First-principles data

| Formula | Space group | Case | Functional | Remark | Result |
|---|---|---|---|---|---|
| Sb5/Mo(110) | - | lowest-energy geometry found, no chemical reaction with the support | r2SCAN+rVV10 | this method missed its lab check; a much lower form may have been missed; a larger cell may hold a lower, longer shape | binding energy per atom against isolated adatoms (positive if bound) -0.20 eV; energy to detach one atom as an isolated adatom -0.07 eV; binding energy per atom against free atoms (positive if bound) 4.66 eV; energy to split into adsorbed clusters of 3 and 2 atoms -0.30 eV |
| amorphous TiO2 with 4.1 OH per nm² | - | reaction O-H* + Ru(C6H6)(chd) → O-Ru(chd)(C6H6·H)* (Ru(C6H6)(chd) = (benzene)(1,3-cyclohexadiene)ruthenium), 1.46 nm² cell, gas at 10 Pa | transition-state theory on HSE06-D3(BJ)//r2SCAN+rVV10 | r2SCAN+rVV10 missed its lab check on sticking probabilities; a lower path may exist; one patch of a glass that a learned potential made; the product can fall back, so it assumes a further step that takes 1 s; with estimated vibrations | log10 of the net rate per site in s⁻¹, ignoring competing reactions (150 °C) -6.0; log10 of the net rate per site in s⁻¹, ignoring competing reactions (250 °C) -7.3; log10 of the net rate per site in s⁻¹, ignoring competing reactions (350 °C) -8.6; log10 of the net rate per site in s⁻¹, ignoring competing reactions (450 °C) -9.6 |
| Cd lattice diffusion in face-centred cubic Cu | - | - | PBEsol | the same calculation in r2SCAN missed its lab check | migration barrier of the pair of substitutional Cd and a vacancy on Cu sites 0.82 eV |
| wurtzite ZnO | P63mc | Al on Zn's site next to a vacancy of Zn, charge 0, spin 1/2, about C1 symmetry, nucleus: Al with 4 O at 1.73 to 1.80 Å, part of the defect, 5.26 Å from the atom with the most spin | HSE06 | - | quadrupole coupling eQVzz/h of ²⁷Al -6.19 MHz; field-gradient asymmetry η 0.12; net spin on the atom (in its Voronoi cell) 0.000 electrons |
| free-standing ZrO2 slab (parent phase: tetragonal P42/nmc, orientation: (101), cation layers: 5) | - | indexed with a = 3.6 Å, b = 3.6 Å, c = 5.2 Å, O adatoms in a peroxo configuration, 1 per 45 Å² cell on each face | r2SCAN+rVV10 | not checked against measurements | change from the bulk in the spacing between cation layers 1 and 2 (counted from the surface, mean of both faces) -1.8 %; change from the bulk in the spacing between cation layers 2 and 3 (counted from the surface, mean of both faces) -0.2 % |
| layered hexagonal phase of AlN with a scandium cation fraction of 8.33%, constrained to stay flat | - | epitaxially strained to the (0001) plane of the wurtzite phase at -3% biaxial strain, single Al44Sc4N48 SQS | LDA | not checked against measurements | energy relative to the wurtzite film 616.5 meV per formula unit |
| TiN(100) (clean surface) | - | surface Ti atom (bonded to 5 N, and to O of the adsorbate; 0.1 Å above the adsorbate-free surface's top heavy atom) beside intact adsorbed benzaldehyde, 0.86 nm⁻² coverage | r2SCAN on r2SCAN+rVV10 geometries | - | Bader charge of Ti (ground state) 2.00 e; Bader charge of Ti (with the core hole, counting its charge) 1.63 e |
| cleavage of free C2F5I⁺ into CF2I and CF3 with the charge remaining on CF2I | - | parent molecule: pentafluoroiodoethane | ωB97M-V//ωB97X-D3(BJ) | not checked against measurements | dissociation energy at 0 K 1.83 eV |
| amorphous In-Ga-Zn-O (In:Ga:Zn = 2:1:1) | - | In atom (bonded to 5 O; 3.64 Å from the defect) at interstitial H (charge +1; as a hydroxyl; nearest metals Zn at 2.5 Å, Ga at 2.5 Å, In at 2.6 Å, Ga at 2.7 Å and In at 2.8 Å) | HSE06 on r2SCAN geometries | such values missed their lab check, which had only other elements; a learned potential made the glass | quadrupole coupling C_Q of ¹¹⁵In -197 MHz |
| non-polar orthorhombic (Pbcn) HfO2 with Ca on 6.25% of the cation sites and Mo on 6.25% of the cation sites | - | stress-free, one quasi-random Hf28Ca2Mo2O64 cell | r2SCAN+rVV10 | - | effective coordination number of Ca 5.9; mean bond length of Ca 2.272 Å; effective coordination number of Hf 5.7; mean bond length of Hf 2.075 Å; effective coordination number of Mo 5.2; mean bond length of Mo 1.891 Å |
| third transition state in the aqueous cleavage of the Si-O bond of SiF3-OSO2OH (a cluster model of SiO2 in sulfuric acid) by water | - | 3 further explicit waters, in pure water, associative path; at this point: Si-O breaks | B3LYP-D4/C-PCM | - | Si-O distance (bond to the leaving group) 2.174 Å; magnitude of the imaginary frequency 120 cm-1 |
| amorphous-phase InGaZnO4 | - | Zn atom (bonded to 4 O; 3.46 Å from the defect) at an O vacancy holding one H (charge +1; as H on metal; the missing O was bonded to 1 Ga and 2 Zn; nearest metals Zn at 1.8 Å, Zn at 2.6 Å, Ga at 3.5 Å, Zn at 3.6 Å and Zn at 3.6 Å) | LAK on r2SCAN geometries | such values missed their lab check; a learned potential made the glass; includes a lasting rearrangement of the glass | quadrupole coupling C_Q of ⁶⁷Zn -24.9 MHz |
| gas-phase diatomic LiCl dissociating to Li + Cl | - | - | ωB97M-V//ωB97X-D3(BJ) | not checked against measurements | bond dissociation energy at 0 K 4.83 eV |
| bare Ru(0001) | - | reaction [C2H5O]* + Hf(MeCp)2Me(OMe) → Me* + [C2H5O]Hf(MeCp)2(OMe) (Hf(MeCp)2Me(OMe) = methoxo(methyl)bis(methylcyclopentadienyl)hafnium) at a full inhibitor layer of ethanol (bound by EtOH → C2H5O* + ½ H2; 5.7 per nm²), less one molecule per cell,, 1.57 nm² cell | rev-vdW-DF2//r2SCAN+rVV10 | not checked against measurements | reaction energy (from the separated reactants to the adsorbed products) -0.38 eV |
| Si(100) 2×1 with both atoms of every dimer bearing one F | - | etch step (*Ge)2SiF2 + F(g) → (*Ge)SiF3 + *Ge• (F• breaking the Si-Ge back bond, from the Si side; once the site has reacted with 1 F2; Ge in place of two of the site's Si neighbours), 1.18 nm² slab cell | r2SCAN+rVV10 | the path was followed in a higher electronic state | zero-point correction to the reaction energy (from the separated reactants to the product) 0.07 eV |
| atomically adsorbed chlorine on the silicon-terminated (210) face of HfSi (indexed with b < c < a) | - | - | detailed balance with unit sticking on rev-vdW-DF2 | this method missed its lab check on binding energies | log10 of the desorption rate constant in s⁻¹ (200 °C) -28.6; log10 of the desorption rate constant in s⁻¹ (300 °C) -21.1; log10 of the desorption rate constant in s⁻¹ (400 °C) -15.9 |